Computed values

| compound | space group | system | functional | remark | result |
|---|---|---|---|---|---|
| VTi3C2Sb2 (11-20) surface | P3m1 | d_slab = 4.8 Å | DFT-LDA | doubtful: it includes the strain energy of another functional's geometry | surface energy 2.13 J/m² |
| Al5Ag6 | Cm | neutral vacant Ag site (Va(Ag)) (site 1 of 6), in the aluminum-rich limit, using a cell of 33 atoms | DFT (PBEsol) | - | defect formation energy 0.61 eV |
| TiNiSi2 | - | (100) film, about 11 Å thick (on the ordered crystal's own axes) | hybrid DFT (HSE06) | - | work function 4.48 eV |
| Cd4Te3Se | Cm | - | DFT (r2SCAN) | - | volume 33.6 Å³ per atom |